{"compound": "fully OH-covered Si-face 4H-SiC(0001) surface (one OH on each surface Si)", "system": "band of the rock of CH3 bonded to Si (mixed with the antisymmetric Si-C stretch of CH3 bonded to Si; the 2nd highest in wavenumber of 3 such; 2 modes per cell) at the reacting site after the step O-H* + SiMe3(NMe2) → O-SiMe3* + HNMe2, 1.0 nm² cell", "method": "r²SCAN+rVV10", "remark": "an idealized termination; the product may have lower forms", "min. harmonic freq. in the band [cm-1]": 766, "upper end of the band's harmonic frequency range [cm-1]": 779}
{"compound": "Si(110) covered with hydrogen except at the reacting site", "system": "band of the rock of SiH3 bonded to Ge (2 modes per cell) at the reacting site before the step SiH3* → SiH* + H2(g) (at two bonded surface atoms (Ge-SiH3 and Ge-H)), 1.3 nm² cell", "method": "r²SCAN+rVV10", "min. harmonic freq. in the band [cm-1]": 509, "upper end of the band's harmonic frequency range [cm-1]": 524}
{"compound": "hydroxylated (0001) surface of α-Al₂O₃ at a bridging OH coverage of 15.3 nm⁻²", "system": "band of the bend of OH bonded to two Al (the 2nd highest in wavenumber of 3 such; 2 modes per cell) at the reacting site before the step O-H* + SiMe3(NMe2) → O-SiMe3* + HNMe2, 1.4 nm² cell", "method": "r²SCAN+rVV10", "remark": "such values missed their lab check in r2SCAN+rVV10; less sure, as it couples to atoms that were held", "min. harmonic freq. in the band [cm-1]": 806, "upper end of the band's harmonic frequency range [cm-1]": 817}
{"compound": "amorphous SiO₂ slab bearing 4.1 OH per square nanometer of surface", "system": "band of the antisymmetric deformation of CH3 bonded to N (4 modes per cell) at the reacting site before the step O-H* + O-SiMe2(NMe2)* → (O)2SiMe2* + HNMe2 (earlier: SiMe2(NMe2)2 binds at O-H and loses NMe2 as HNMe2), 1.5 nm² cell", "method": "r²SCAN+rVV10", "remark": "such values missed their lab check in r2SCAN+rVV10; one small patch, and a learned potential made the glass", "min. harmonic freq. in the band [cm-1]": 1473, "upper end of the band's harmonic frequency range [cm-1]": 1510}
{"compound": "AlN(101̄0) with 1 ML NH₂ atop surface Al and 1 ML H atop surface N (one per site)", "system": "band of the bend of NH bonded to three Al (the higher in wavenumber of 2 such; 2 modes per cell) at the reacting site before the step N-H* + HfCl4 → N-HfCl3* + HCl, 0.9 nm² cell", "method": "r²SCAN+rVV10", "min. harmonic freq. in the band [cm-1]": 1000, "upper end of the band's harmonic frequency range [cm-1]": 1006}
{"compound": "otherwise H-covered Ge(110)", "system": "band of the antisymmetric deformation of SiH3 bonded to Ge (2 modes per cell) at the reacting site before the step SiH3* → SiH* + H2(g) (at two bonded surface atoms (Ge-SiH3 and Ge-H)), 1.4 nm² cell", "method": "r²SCAN+rVV10", "min. harmonic freq. in the band [cm-1]": 934, "upper end of the band's harmonic frequency range [cm-1]": 942}
{"compound": "Si₀.₅Ge₀.₅(100)-(2×1):H (one H bonded to each dimer atom)", "system": "band of the bend of GeH bonded to three Si (2 modes per cell) at the reacting site after the step Si-H* + MoO2Cl2 → Si-MoO2Cl* + HCl, 1.2 nm² cell", "method": "r²SCAN+rVV10", "remark": "one random arrangement of the alloy; the product may have lower forms", "min. harmonic freq. in the band [cm-1]": 560, "upper end of the band's harmonic frequency range [cm-1]": 569}
{"compound": "hydroxyl-terminated monoclinic HfO₂(1̄11) with 2.3 terminal and 2.3 bridged OH per nm²", "system": "band of the bend of OH bonded to two Hf (the higher in wavenumber of 2 such; 2 modes per cell) at the reacting site before the step O-H* + HfCl4 → O-HfCl3* + HCl, 1.3 nm² cell", "method": "r²SCAN+rVV10", "remark": "such values missed their lab check in r2SCAN+rVV10", "min. harmonic freq. in the band [cm-1]": 1079, "upper end of the band's harmonic frequency range [cm-1]": 1088}
{"compound": "(0001)-oriented β-Si₃N₄ with 6.0 NH₂ and 6.0 NH surface species per nm²", "system": "band of the symmetric C-H stretch of CH3 bonded to C (mixed with the antisymmetric C-H stretch of CH3 bonded to O; 2 modes per cell) at the reacting site after the step N-H* + Hf(MeCp)2Me(OMe) → N-Hf(MeCp)2(OMe)* + CH4, 1.5 nm² cell", "method": "r²SCAN+rVV10", "remark": "such values missed their lab check in r2SCAN+rVV10; the product may have lower forms", "min. harmonic freq. in the band [cm-1]": 3008, "upper end of the band's harmonic frequency range [cm-1]": 3015}
{"compound": "InP(100)-(2×2), ending in P dimers with one H each", "system": "band of the bend of PH bonded to two In and P (the lower in wavenumber of 2 such; 4 modes per cell), 1.4 nm² cell", "method": "r²SCAN+rVV10", "min. harmonic freq. in the band [cm-1]": 560, "upper end of the band's harmonic frequency range [cm-1]": 568}